We ran LAK on r²SCAN geometries on an O atom (bonded to 4 Zn at 1.89 to 2.10 Å) in amorphous InGaZnO4 cooled from the melt at 270 K/ps (quenched structure 6, no defects) (remark: such values missed their lab check; a learned potential made the glass) and found that its ¹⁷O C_Q is -1.66 MHz.